FeSeS (space group P2/m) (1 + 1 superlattice) was studied in DFT-PBEsol, where its mean distance from S to its 4 nearest neighbours equals 2.314 Å and its mean distance from Se to its 4 nearest neighbours equals 2.333 Å.
Within DFT-PBE, CdZnSeS (space group Pmm2) (SL with (m, n) = (3, 3)) is found to have a mean distance from S to its 4 nearest neighbours of 2.480 Å.